ordered Zn0.25Cd0.5Hg0.25S0.75Se0.25 (space group Pm); hybrid DFT (HSE06); mean distance from Cd to its 4 nearest neighbours 2.562 Å; mean distance from Zn to its 4 nearest neighbours 2.426 Å
ZnCd2Se3 (space group I2_12_12_1); hybrid DFT (HSE06); mean distance from Cd to its 4 nearest neighbours 2.677 Å
NaCd2AlSe3S (space group Cm); DFT (r2SCAN); mean distance from Cd to its 4 nearest neighbours 2.641 Å
ordered Cd0.25Hg0.75HBr (space group P1); DFT-PBEsol; mean distance from Cd to its 4 nearest neighbours 2.667 Å
MgZn2Cd4O7 (space group Imm2); DFT (r2SCAN); mean distance from Cd to its 4 nearest neighbours 2.192 Å
ordered Mg0.25Cd0.75S0.5Se0.5 (space group Pm); DFT (r2SCAN); mean distance from Cd to its 4 nearest neighbours 2.594 Å
MgCd2Ge3As6 (space group C2); DFT (r2SCAN); mean distance from Cd to its 4 nearest neighbours 2.615 Å
Cd3SSe2 (space group Cc); DFT (r2SCAN); mean distance from Cd to its 4 nearest neighbours 2.619 Å